Simulation summary

Q: What does r2SCAN+D3(BJ) give for neutral interstitial tungsten (W_i) in ordered WS1.5Se0.5 (Pc, no. 7) (48-atom cell)?
A: The largest shift of a host atom is 0.187 Å.

Task: estimate the r2SCAN result for gallium at the aluminum position (GaAl) in yttrium aluminum nitride Y3AlN (Pm-3m, no. 221) (1 in 7).
Answer: lattice constant a 4.764 Å, mean distance from the doped site to its 12 nearest neighbours 3.364 Å and change in volume per atom -0.281 %

Task: estimate the PBEsol result for a (101)-oriented surface of Ti2Co2In intermetallic (P4/mbm, no. 127) (10.7 Å film).
Answer: surface energy 2.04 J/m2

Task: estimate the HSE06+D3(BJ) result for a 2D sheet of indium aluminum selenide InAlSe3 (R3m, no. 160) (1 layer).
Answer: calculated smallest direct gap 1.676 eV and hole mass (harmonic mean over directions) 0.762 m_e

Task: estimate the r2SCAN result for a (110)-oriented surface of Ti3W2Zn intermetallic (P4/mmm, no. 123) (4.5 Å film).
Answer: surface energy 2.37 J/m2

Task: estimate the PBEsol result for the strontium zinc chloride SrZnCl4 (I4_1/a, no. 88).
Answer: lattice constant a 6.440 Å, lattice constant c 14.26 Å, density 3.312 g/cm³, mean distance to the nearest neighbour 2.387 Å and mean distance from Sr to its 8 nearest neighbours 2.985 Å

Task: estimate the r2SCAN+SOC result for MoPd12 intermetallic (Im-3, no. 204).
Answer: calculated band gap 0.00 eV

Q: What does HSE06 give for the (110) surface of Ti5Se4 (I4/m) (20.3 Å film)?
A: The density of states within about 0.2 eV of the Fermi level is 0.469 states/eV per atom.